HfO2 [Pca21], Ta on Hf's site, charge -1, spin 1, about C1 symmetry, nucleus: Hf with 7 O at 2.05 to 2.23 Å, 3.42 Å from the atom with the most spin, mean of 2 alike by DD-PBE0 on HSE06 geometries (remark: hardly checked against measurements for such a metal; the electron may be partly the host's own; the isotropic part lacks core polarization) => isotropic ¹⁷⁷Hf hyperfine coupling a 8.24 MHz, axial ¹⁷⁷Hf hyperfine coupling b (A∥ = a + 2b) -0.24 MHz